DFT results

At the r2SCAN+rVV10 level, Ac3In in Pm-3m shows a decomposition energy (negative if stable) of 52 meV per atom and an electronic DOS g(EF) of 1.57 per eV per atom. According to r2SCAN+rVV10, BeNiF6 in P1 has a decomposition energy (negative if stable) of 7 meV per atom. According to r2SCAN, cubic Al4C3 (aluminium carbide) in Fd-3m, cubic has a decomposition energy (negative if stable) of 14 meV per atom. At the r2SCAN+rVV10 level, monoclinic Bi2 Pd2 Pt7 Te6 in Cm, monoclinic shows a decomposition energy (negative if stable) of 26 meV per atom and an electronic DOS g(EF) of 0.42 per eV per atom.